Simulation summary

crystal, symmetry, functional, result
Sr2CuFeO3Se, "P4/nmm, #129", DFT-r2SCAN, volume per atom 15.5 Å³ per atom
Sc2MnVO6, "R3, #146", DFT-r2SCAN, density 4.440 g/cm^3; average nearest-neighbor distance 1.994 Å; lattice parameter a 5.213 Å; c-axis lattice parameter 13.91 Å; ⟨d⟩ from the Mn site to its 6 NNs 2.120 Å